LaSm3O4Te2 (space group P4mm, No. 99), temperature: 300 by DFT-r2SCAN -> LTC in the direction of easiest heat flow at 300 K from the phonon Boltzmann equation at the r2SCAN level 7.10 W/mK, average lattice thermal conductivity κ_L at 300 K without isotope scattering (Boltzmann transport equation, r2SCAN) 5.48 W/mK, proportion of heat-carrying phonon scattering due to four-phonon interactions in an r2SCAN BTE calculation at 300 K 9.6 %, cutoff MFP giving half of the total lattice thermal conductivity at 300 K by the BTE with the r2SCAN meta-GGA 9.3 nm, aa component of the lattice thermal conductivity tensor at 300 K (BTE with r2SCAN force constants) 7.10 W/mK, κ_lat,b (300 K, BTE, r2SCAN) 7.10 W/mK
AgBe3AlO5 (space group P-3m1), temperature: 300 by DFT-r2SCAN -> LTC in the direction of easiest heat flow at 300 K from the phonon Boltzmann equation at the r2SCAN level 86.58 W/mK, average lattice thermal conductivity κ_L at 300 K without isotope scattering (Boltzmann transport equation, r2SCAN) 64.92 W/mK, proportion of heat-carrying phonon scattering due to four-phonon interactions in an r2SCAN BTE calculation at 300 K 5.2 %, cutoff MFP giving half of the total lattice thermal conductivity at 300 K by the BTE with the r2SCAN meta-GGA 40.0 nm, aa component of the lattice thermal conductivity tensor at 300 K (BTE with r2SCAN force constants) 86.58 W/mK, κ_lat,b (300 K, BTE, r2SCAN) 86.58 W/mK